Task: estimate the GGA-PBEsol result for BaTiV$_{2}$O$_{8}$ (P$\bar{3}$m1).
Answer: V/N 15.3 Å³/atom

Q: What does SCAN+rVV10 give for Hf replacing vanadium (Hf$_{\mathrm{V}}$) (6-fold site) in NbV$_{2}$ (P6$_{3}$/mmc) (1 out of 24)?
A: The electronic density of states near the Fermi level (within about 0.4 eV) is 1.012 states/eV per atom.

Q: What does GGA-PBEsol give for a film with its surfaces parallel to the (100) planes of ZrPd$_{2}$Zn$_{2}$ (thickness ≈ 11 Å, indices referred to the ordered cell, Pt substituted for the outermost Pd)?
A: The work function φ is 4.72 eV.

Q: What does GGA-PBEsol give for Ga replacing Zn (GaZn) in Zn$_{2}$HfO$_{4}$ (C2/m) (1 out of 10)?
A: The substitutional energy is 0.84 eV.

Task: estimate the HISS result for Ti replacing Al (TiAl) in yttrium orthoaluminate (Pnma) (1 out of 8).
Answer: calculated occupied-unoccupied gap 4.169 eV, cell spin magnetic moment 1 Bohr magnetons and largest atomic spin magnetic moment 0.740 Bohr magnetons

Task: estimate the optB88-vdW result for the (110) surface of V3Ir (Fm-3m) (8.4 Å film).
Answer: work function φ 4.45 eV

Task: estimate the GGA-PBEsol result for MgSn$_{4}$Te$_{5}$ (R$\bar{3}$m).
Answer: elastic tensor component C$_{44}$ 38.22 GPa, ν (Hill average) 0.267, longitudinal sound velocity v$_{l}$ (polycrystalline) 3.626 km s⁻¹, shear sound speed (polycrystalline) 2.045 km s⁻¹ and elastic Debye temperature θ$_{D}$ 217.5 K

Task: estimate the MS-B86bl result for La$_{2}$Y$_{4}$Sn$_{3}$N$_{2}$ (I$\bar{4}$m2).
Answer: electronic density of states near the Fermi level (within about 0.4 eV) 0.208 states/eV per atom